{"compound": "BaS₂C₂N₂", "space_group": "C2/c, No. 15", "method": "HSE06", "theoretical bandgap [eV]": 5.12}
{"compound": "InBiO₄", "space_group": "P2/c, No. 13", "method": "G0W0 with spin-orbit coupling", "theoretical bandgap [eV]": 1.14}
{"compound": "D-type Er₂Si₂O₇", "method": "HSE06", "remark": "4f levels left out", "theoretical bandgap [eV]": 6.73}
{"compound": "Bi₂O₂Se", "space_group": "I4/mmm, No. 139", "method": "G0W0 with spin-orbit coupling", "theoretical bandgap [eV]": 0.97}
{"compound": "BeMgSe₂", "space_group": "I4̄2d, No. 122", "method": "HSE06", "theoretical bandgap [eV]": 3.65}
{"compound": "Ga₃TcN₂₀O₅₆", "space_group": "I4̄, No. 82", "method": "r2SCAN+rVV10", "theoretical bandgap [eV]": 0.33}
{"compound": "Ga₉Rh₃Ca₂", "space_group": "C2/c, No. 15", "method": "r²SCAN", "theoretical bandgap [eV]": 0.00}
{"compound": "TcCd₈Hg₃Te₁₂", "space_group": "P1, No. 1", "method": "HSE06", "theoretical bandgap [eV]": 1.03}
{"compound": "Be₂Ge₂As₃P", "space_group": "C2, No. 5", "method": "DD-r2SCANH with spin-orbit coupling", "theoretical bandgap [eV]": 1.26}
{"compound": "RhBO₃", "space_group": "R3̄c, No. 167", "method": "r²SCAN", "theoretical bandgap [eV]": 1.58}
{"compound": "TiWO5", "space_group": "C2/c", "method": "HSE06", "theoretical bandgap [eV]": 3.96}
{"compound": "Ag4HgGe2S7", "space_group": "Cc", "method": "an optimally tuned hybrid with spin-orbit coupling", "theoretical bandgap [eV]": 1.91}
{"compound": "Ba24Bi15O60(AsO4)", "space_group": "R3m", "method": "HSE06", "theoretical bandgap [eV]": 3.00}
{"compound": "MgHgTe2", "space_group": "R3m", "method": "HSE06", "theoretical bandgap [eV]": 1.03}
{"compound": "ZnNa₂SiO₄", "space_group": "Pc, No. 7", "method": "an optimally tuned hybrid with spin-orbit coupling", "theoretical bandgap [eV]": 7.00}
{"compound": "Al4Ge2O8(OH)F3", "space_group": "Pc", "method": "HSE06", "theoretical bandgap [eV]": 6.29}
{"compound": "Ca₂As₂O₇", "space_group": "P1̄, No. 2", "method": "HSE06", "theoretical bandgap [eV]": 5.45}
{"compound": "PtGeSe", "space_group": "Pca21", "method": "an optimally tuned hybrid with spin-orbit coupling", "theoretical bandgap [eV]": 0.76}
{"compound": "Al₁₆PbSr₇Si₁₆O₆₄", "space_group": "P3̄, No. 147", "method": "HSE06", "theoretical bandgap [eV]": 6.48}
{"compound": "Zn₂SrO₃", "space_group": "Immm, No. 71", "method": "HSE06", "theoretical bandgap [eV]": 2.99}
{"compound": "Ta₈Lu₇LaO₃₂", "space_group": "C2, No. 5", "method": "r2SCANh", "theoretical bandgap [eV]": 5.53}
{"compound": "AlCdCuTe₃", "space_group": "C222₁, No. 20", "method": "HSE06", "theoretical bandgap [eV]": 1.92}
{"compound": "InHg₂AgSe₄", "space_group": "Cm, No. 8", "method": "HSE06", "theoretical bandgap [eV]": 0.20}
{"compound": "ZnLi₂F₄", "space_group": "P4₁22, No. 91", "method": "r²SCAN", "theoretical bandgap [eV]": 5.97}